Calculated properties

Formula, Case, Functional, Remark, Nuclear quadrupole interaction constant C_Q(¹¹⁵In) [MHz]
amorphous In-Zn oxide (In:Zn = 2:1), "In atom (bonded to 5 O at 2.05 to 2.22 Å), defect-free, quenched sample 8", HSE06 on r2SCAN geometries, "such values missed their lab check, which had only other elements; a learned potential made the glass", 268
amorphous InZnO_x (In/Zn = 5/1), "In atom (bonded to 5 O; 3.33 Å from the defect) at an O vacancy holding two H (charge +2; as one H on metal and a hydroxyl; the missing O was bonded to 3 In; nearest metals In at 1.9 Å, In at 2.2 Å, In at 2.7 Å, In at 3.1 Å and In at 3.3 Å)", LAK on r2SCAN geometries, "such values missed their lab check, which had only other elements; a learned potential made the glass", -143